First-principles data

Compound  Space group  System  Method  Remark  Result
Mg2Pb3Se3S2  Imm2, #44  -  PET-OMat-S (machine-learned potential)  -  highest zone-centre vibration of the computed cell 266.9 cm⁻¹
In3Ga4P4As3  R3m, #160  neutral missing gallium atom (next to 4 As), 42-atom cell, μi = μi(pure element)  OFR2  doubtful: it includes the strain energy of another functional's geometry  formation energy 2.45 eV
YB4 (yttrium boride)  P4/mbm, #127  lutetium on the yttrium site, site fraction 1/8  MVS  -  density of states within about 0.4 eV of the Fermi level 0.108 states/eV per atom
NaLiAu2Br4  P2/m  -  PBEsol  -  computed band gap 2.53 eV
NiCuAl intermetallic  Cmcm, #63  (001) facet, 3.8 Å thin film  r2SCAN  doubtful  density of states within about 0.2 eV of the Fermi level 0.530 states/eV per atom
Hf2Ru6C (hafnium ruthenium carbide)  Fm-3m, #225  (111) facet, 4.6 Å thin film  HSE06  -  computed band gap 0.00 eV
Mg6ZnAl intermetallic  C2/m, #12  tin on the zinc site, site fraction 1/4  SCAN  -  density of states within about 0.4 eV of the Fermi level 0.373 states/eV per atom
La4Pd2Sn5 intermetallic  C2/m, #12  (110) facet, 4.3 Å thin film  r2SCAN+SOC  doubtful: it includes the strain energy of another functional's geometry  surface energy 1.04 J/m²
GaAl2As3 (gallium aluminum arsenide)  Pm, #6  neutral missing arsenic atom (site 1 of 6), periodic cell with 24 atoms  DD-RSH-CAM  doubtful  computed widest gap near the Fermi level 0.277 eV; net spin moment of the cell 0.000 μB; largest spin moment on one atom 0.000 μB
Ba2CdSb2 (barium cadmium antimonide)  Cmc2_1, #36  (100) facet, 7.3 Å thin film  r2SCAN  -  electron affinity 2.98 eV
GaS  R-3m  Zr substituting for Ga, 1 in 14  HSE06+D3(BJ)  -  computed gap between filled and empty levels 0.859 eV; net spin moment of the cell 1 μB; largest spin moment on one atom 0.591 μB
ordered LaPd2Ga1.5Al0.5  P-4m2, #115  -  PBEsol  -  density of states within about 0.4 eV of the Fermi level 0.694 states/eV per atom